Simulation summary

compound	symmetry	system	theory	substitution energy [eV]
Ca5Cu2Cd	Fmmm	La substituting for Ca (9-fold site), 1 in 20	SevenNet-l3i5 (machine-learned potential)	-0.03